Simulation summary

rock-salt PbTe [Fm-3m] by GGA-PBEsol -> calculated smallest direct gap 0.650 eV; vs expt.: smallest direct gap 0.32 eV (rocksalt, 300 K, direct)
Sr2TiSnO6 [I4/m], on the lattice of Sr2HfSnO6 by GGA-PBEsol -> electron effective mass 0.54 electron masses
Mo2 Ta2 W1 [Fmmm, no. 69] by LDA (VWN) -> density of states within about 0.2 eV of the Fermi level 0.544 states/eV per atom
normal spinel magnesium orthostannate by GGA-PBEsol -> lowest optical phonon at the zone centre (negative if imaginary) 145.4 cm⁻¹, mean electronic relative permittivity 3.867, long-wavelength refractive index (mean over directions) 1.966, birefringence (extraordinary less ordinary index) 0.000
Co1 Cu2 Ni1 [P3m1, no. 156] by DFT-LDA -> magnetic moment 0.55 μB per atom
Ge3 Pd1 Pt3 Si1 [Pm, no. 6] by r²SCAN -> volume 16.0 Å³ per atom
Bi2S3, sheet by GGA-PBEsol -> electron affinity 4.46 eV
Hf1 N2 Ti1 [P4/mmm, no. 123], lattice fixed to that of HfZrN2 by GGA-PBE -> elastic constant C13 78.28 GPa, elastic constant C33 332.0 GPa, elastic constant C44 125.2 GPa, Poisson's ratio (Hill average) 0.193, longitudinal speed of sound in a polycrystal 6.141 km/s, transverse speed of sound in a polycrystal 3.788 km/s
N3 Nb2 Ta1 [P-6m2, no. 187], 4 GPa by DFT-LDA -> lattice constant a 2.907 Å, lattice constant c 8.517 Å, density 10.89 g/cm³, mean distance to the nearest neighbour 2.196 Å, mean distance from the Ta site to its 6 nearest neighbours 2.195 Å
N3 Nb2 Ti1 [I4/mmm, no. 139] by r²SCAN (remark: doubtful: it includes the strain energy of another functional's geometry) -> formation energy -1.43 eV per atom
Ge3 Sn1 [P-4m2, no. 115], -2% biaxial strain parallel to (100) by GGA-PBEsol -> density of states within about 0.2 eV of the Fermi level 0.067 states/eV per atom
ZnTiBr6 [R-3] by PET-MAD-S 1.6 (machine-learned potential) -> elastic constant C44 13.92 GPa, Poisson's ratio (Hill average) 0.269, longitudinal speed of sound in a polycrystal 3.205 km/s, transverse speed of sound in a polycrystal 1.801 km/s, elastic Debye temperature 200.3 K